{"compound": "monoclinic Sn5GeSi3C3", "space_group": "Cm", "system": "+2% biaxial strain in the (010) plane", "method": "r²SCAN", "maximum first-shell bond length around silicon [Å]": 2.666, "ε_zz (z normal to the (010) plane) [%]": -0.998}
{"compound": "Sn2GeSi", "space_group": "C2", "system": "-1.2% uniaxial strain along [100]", "method": "r²SCAN", "maximum first-shell bond length around silicon [Å]": 2.605, "mean strain normal to the load axis [%]": 0.263}
{"compound": "wurtz-kesterite Cu2ZnSiS4", "system": "-1.5% biaxial strain in the (001) plane", "method": "r²SCAN", "maximum first-shell bond length around silicon [Å]": 2.146, "ε_zz (z normal to the (001) plane) [%]": 1.347}
{"compound": "orthorhombic Si3Se4", "space_group": "Pbam", "system": "-0.8% uniaxial strain along [010]", "method": "r²SCAN", "maximum first-shell bond length around silicon [Å]": 2.955, "mean strain normal to the load axis [%]": -0.690}
{"compound": "orthorhombic PdSi", "method": "r²SCAN", "maximum first-shell bond length around silicon [Å]": 2.756}
{"compound": "orthorhombic GeSi5C2", "space_group": "Amm2", "system": "at 3 GPa", "method": "r²SCAN", "maximum first-shell bond length around silicon [Å]": 2.280, "ΔV/V [%]": -2.230}
{"compound": "orthorhombic Sn3Si2Ge", "space_group": "Imm2", "system": "-1.5% biaxial strain in the (001) plane", "method": "HSE", "maximum first-shell bond length around silicon [Å]": 2.593, "ε_zz (z normal to the (001) plane) [%]": 1.232}
{"compound": "CdSnSiO5", "space_group": "C2/c", "system": "at 16 GPa", "method": "HSE", "maximum first-shell bond length around silicon [Å]": 1.619, "ΔV/V [%]": -11.05}
{"compound": "monoclinic GeSi3", "space_group": "Cc", "system": "-3% uniaxial strain along [100]", "method": "r²SCAN", "maximum first-shell bond length around silicon [Å]": 2.442, "mean strain normal to the load axis [%]": 0.562}
{"compound": "orthorhombic TiGaSi", "space_group": "Cmcm", "system": "+0.8% uniaxial strain along [010]", "method": "r²SCAN", "maximum first-shell bond length around silicon [Å]": 3.191, "mean strain normal to the load axis [%]": -0.152}
{"compound": "orthorhombic SnSiO4", "space_group": "Cmmm", "method": "r²SCAN", "maximum first-shell bond length around silicon [Å]": 1.865}
{"compound": "orthorhombic Ge2SiC", "space_group": "Pmm2", "method": "r²SCAN", "remark": "doubtful: the k-mesh, or the interpolation on it, may be too coarse", "maximum first-shell bond length around silicon [Å]": 1.901}
{"compound": "orthorhombic SiSSe", "space_group": "Cmmm", "system": "at 8 GPa", "method": "rev-vdW-DF2", "maximum first-shell bond length around silicon [Å]": 2.270, "ΔV/V [%]": -19.90}
{"compound": "C54 TiSi2", "method": "r²SCAN", "maximum first-shell bond length around silicon [Å]": 2.791}
{"compound": "orthorhombic Si4CGe3", "space_group": "Amm2", "system": "at 12 GPa", "method": "r²SCAN", "maximum first-shell bond length around silicon [Å]": 2.286, "ΔV/V [%]": -9.667}
{"compound": "SnSi3Ge6", "space_group": "Cm", "system": "at 4 GPa", "method": "HSE", "maximum first-shell bond length around silicon [Å]": 2.544, "ΔV/V [%]": -4.668}